We ran r2SCAN meta-GGA on an O atom (bonded to 1 In, 1 Ga and 2 Zn; 2.82 Å from the defect) at an O vacancy holding one H (charge +1; as H on metal; the missing O was bonded to 2 In, 1 Ga and 1 Zn; nearest metals Ga at 1.7 Å, In at 2.4 Å, Zn at 2.6 Å, In at 2.8 Å and Zn at 3.2 Å) in amorphous InGaZnO4 (remark: not checked against measurements; a learned potential made the glass; without the cell's charged background, about 0.2 eV higher per unit of positive charge; with the core hole its sign may differ) and found that its initial-state ΔBE(O 1s) vs. the O mean in the defect-free film is 0.07 eV and its O 1s binding energy shift in the initial-state approximation, relative to the same atom without the defect is 0.03 eV.